Calculated properties

Task: estimate the r²SCAN result for a Zn atom (neighbours O at 1.87, 1.90, 1.96 and 2.12 Å; H at 1.79 Å; nearest metal In at 3.06 Å; 1.79 Å from the defect) at interstitial H (charge 0; as H on metal; nearest metals Zn at 1.8 Å, In at 2.1 Å, In at 2.7 Å, Ga at 3.2 Å and In at 3.5 Å) in a-InGaZnO4 (cooling rate 270 K/ps) (remark: a learned potential made the glass; the structure isn't a minimum in HSE06; the isotropic part lacks core polarization; this form is never the stable one in HSE06).
Answer: isotropic HFCC of ⁶⁷Zn -59.0 MHz, ⁶⁷Zn HFC tensor principal value of least magnitude -44.0 MHz, zinc-67 principal hyperfine parameter A of intermediate magnitude -54.5 MHz and largest-magnitude principal value of the ⁶⁷Zn hyperfine tensor -78.6 MHz